Within revTPSS, WRu2Li (space group #225) (lattice parameters set to WRu2Zn values) is found to have a density of electronic states g(E) within roughly 0.2 eV on either side of the Fermi level of 0.776 states/eV per atom and a Fermi-surface average of v_F of 3.944 10⁵ m/s.
Within DFT-PBEsol, Zn2AuCu (space group #123) (lattice parameters set to Pt2AuCu values) is found to have a density of electronic states g(E) within roughly 0.2 eV on either side of the Fermi level of 0.274 states/eV per atom, a Fermi-surface average of v_F of 9.675 10⁵ m/s, an intraband plasma frequency ω_p (isotropic average) of 8.545 eV, an in-plane Drude plasma frequency of 8.565 eV, a bare c-axis plasma frequency ω_p,c of 8.505 eV and a ρ_0λ averaged over transport directions of 8.253 10⁻¹⁶ Ω m².
Within N12, TaVIn (space group #74) is found to have a density of electronic states g(E) within roughly 0.2 eV on either side of the Fermi level of 0.865 states/eV per atom.
Within r²SCAN+SOC, BaPt3 (space group #166) (remark: doubtful) is found to have a density of electronic states g(E) within roughly 0.2 eV on either side of the Fermi level of 0.485 states/eV per atom and a Fermi-surface average of v_F of 4.786 10⁵ m/s.
Within DFT-PBEsol, BaPt2As2 (space group #139) is found to have a density of electronic states g(E) within roughly 0.2 eV on either side of the Fermi level of 0.479 states/eV per atom, a Hill shear modulus of 42.07 GPa, an E_Hill of 110.6 GPa, a second-order elastic constant C11 of 175.6 GPa, a second-order elastic constant C12 of 57.42 GPa and a second-order elastic constant C13 of 71.52 GPa.
Within DFT-HSE06, HfNbV4 (space group F-43m) is found to have a density of electronic states g(E) within roughly 0.2 eV on either side of the Fermi level of 1.569 states/eV per atom.
Within DFT-PBEsol, ZrRuRhGa (space group #216) ([110]–[001] shear strain: +1.12%) is found to have a density of electronic states g(E) within roughly 0.2 eV on either side of the Fermi level of 0.099 states/eV per atom, an E_strain of 0.564 meV/atom and a shearing stress of 1.067 GPa.
Within DFT-r2SCAN, PdNiGe (space group P4/nmm) (-0.75% biaxial strain in the (110) plane) is found to have a density of electronic states g(E) within roughly 0.2 eV on either side of the Fermi level of 0.159 states/eV per atom, an E_strain of 1.536 meV/atom and an average of the two in-plane principal stresses (tension taken as positive) of -2.479 GPa.
Within MS2, Al2HfZn3 (space group #123) is found to have a density of electronic states g(E) within roughly 0.2 eV on either side of the Fermi level of 0.406 states/eV per atom.
Rh4CuAl5 (space group #123) was studied in rev-vdW-DF2, where its density of electronic states g(E) within roughly 0.2 eV on either side of the Fermi level equals 0.240 states/eV per atom.
Within DFT-HSE06, NbVPt8 (space group Cmmm) is found to have a density of electronic states g(E) within roughly 0.2 eV on either side of the Fermi level of 0.555 states/eV per atom.
CoSi (space group #12) (lattice parameters set to PtSi values) was studied in DFT-PBEsol, where its density of electronic states g(E) within roughly 0.2 eV on either side of the Fermi level equals 0.815 states/eV per atom and its Fermi-surface average of v_F equals 3.475 10⁵ m/s.